DFT results

| Crystal | Space group | System | Theory | Result |
|---|---|---|---|---|
| tetragonal GaMn2CrN | P4/mmm | -2% biaxial strain in the (001) plane | DFT-LDA | a-axis length 3.640 Å; lattice parameter c 7.482 Å; ρ_calc 8.229 g cm⁻³; ⟨d_NN⟩ 1.978 Å; shortest Cr nearest-neighbour distance 1.820 Å; distance from Cr to its farthest first-shell neighbor 1.820 Å |
| cubic W4ZrHf | F-43m | - | DFT (PBE) | a-axis length 7.638 Å; ρ_calc 14.98 g cm⁻³; ⟨d_NN⟩ 2.855 Å |
| monoclinic AlScN2 | Cm | +1.5% uniaxial strain along [001] | r2SCAN meta-GGA | a-axis length 5.826 Å; cell length b 10.03 Å; lattice parameter c 5.002 Å; ρ_calc 3.406 g cm⁻³; ⟨d_NN⟩ 1.938 Å; shortest Sc nearest-neighbour distance 2.062 Å |
| rhombohedral Ta2LiRbO6 | R32 | at 10 GPa | DFT (PBEsol) | a-axis length 5.418 Å; lattice parameter c 13.66 Å; ρ_calc 7.893 g cm⁻³; ⟨d_NN⟩ 2.050 Å; shortest Rb nearest-neighbour distance 2.575 Å; distance from Rb to its farthest first-shell neighbor 2.843 Å |